Computed values

1. gaseous ZnC7H15NS2, the monomer of Zn2(S2CNEt2)2(Et)2, from the crystal with space group P21/c, 2 formula units per primitive cell: rev-vdW-DF2 molecular dipole moment 4.48 D, lowest ω_harm 15 1/cm
2. an isolated pair of neutral Ar and Ba atoms, lowest electronic state found, positive if the Ba end is positive: scalar-relativistic r2SCAN dipole moment at a separation of 0.6 Å -3.16 D, dipole moment at a separation of 0.7 Å -0.66 D, dipole moment at a separation of 0.8 Å 0.72 D, dipole moment at a separation of 0.9 Å 0.73 D, dipole moment at a separation of 1 Å 1.90 D, dipole moment at a separation of 1.1 Å 2.48 D
3. gaseous Sr(dmamp)2, dmamp: 1-dimethylamino-2-methyl-2-propoxo: PBE0-D3(BJ) μ 2.76 D, HOMO eigenvalue -5.70 eV, calculated E_gap (HOMO-LUMO) 4.87 eV, E_ZPVE 1042.1 kJ/mol, S°_298 647 J/(mol K), strongest IR band position (harmonic) 2979 1/cm
4. gaseous Rh(C2H5)(cod), cod: 1,5-cyclooctadiene: ωB97X-D3(BJ) molecular dipole moment 0.71 D
5. gaseous Ru(C12H13)(C5H5) (C12H13 has SMILES C1=CC(CCc2ccc[cH-]2)=CC1), from the crystal with space group P21/c, 4 formula units per primitive cell, hypothetical packing copied from the Fe analogue, an ordered model of a disordered crystal: rev-vdW-DF2 molecular dipole moment 0.35 D, average ruthenium–carbon bond length 2.185 Å
6. gaseous RuCl2, name: ruthenium dichloride: ωB97M-V without VV10//ωB97X-D3(BJ) molecular dipole moment 0.00 D
7. gaseous Mo(NH2O)(OH)Br2: ωB97X-D3(BJ) molecular dipole moment 5.10 D
8. an isolated pair of neutral Be and Sr atoms, lowest electronic state found, positive if the Sr end is positive: scalar-relativistic r2SCAN dipole moment at a separation of 0.1 Å 0.57 D, dipole moment at a separation of 0.125 Å 0.46 D, dipole moment at a separation of 0.15 Å 0.39 D, dipole moment at a separation of 0.2 Å 0.39 D, dipole moment at a separation of 0.25 Å 0.48 D, dipole moment at a separation of 0.3 Å 0.41 D
9. gaseous Si(CH2Ph)Cl3: PBE0-D3(BJ) μ 1.88 D, HOMO eigenvalue -7.18 eV, calculated E_gap (HOMO-LUMO) 6.51 eV, E_ZPVE 328.1 kJ/mol, S°_298 447 J/(mol K), strongest IR band position (harmonic) 604 1/cm
10. gaseous GeCl3OCH3: ωB97X-D3(BJ) molecular dipole moment 1.75 D
11. gaseous Ru(NH2NH)(dmpd), dmpd: 2,4-dimethylpentadienyl: ωB97X-D3(BJ) molecular dipole moment 2.68 D
12. gaseous SiCl3(dmp), name: trichloro(3-dimethylaminopropyl)silane: ωB97M-V without VV10//ωB97X-D3(BJ) molecular dipole moment 3.55 D
13. gaseous RhH(CH3O)Cl(PF3)2: ωB97X-D3(BJ) (remark: a species has a lower, rearranged form) molecular dipole moment 3.45 D
14. gaseous SnMe2(CF3), name: dimethyl(trifluoromethyl)tin: ωB97M-V without VV10//ωB97X-D3(BJ) molecular dipole moment 3.33 D
15. pair of neutral Ti and Pt atoms in vacuum, lowest electronic state found, positive if the Pt end is positive: scalar-relativistic r2SCAN dipole moment at a separation of 0.3 Å -0.04 D, dipole moment at a separation of 0.35 Å 1.90 D, dipole moment at a separation of 0.4 Å -0.72 D, dipole moment at a separation of 0.45 Å -3.57 D, dipole moment at a separation of 0.5 Å -1.53 D, dipole moment at a separation of 0.6 Å -1.47 D
16. an isolated pair of neutral B and K atoms, lowest electronic state found, positive if the K end is positive: scalar-relativistic r2SCAN dipole moment at a separation of 1.3 Å 6.55 D, dipole moment at a separation of 1.4 Å 6.76 D, dipole moment at a separation of 1.5 Å 6.83 D, dipole moment at a separation of 1.6 Å 6.84 D, dipole moment at a separation of 1.8 Å 6.89 D, dipole moment at a separation of 2 Å 7.12 D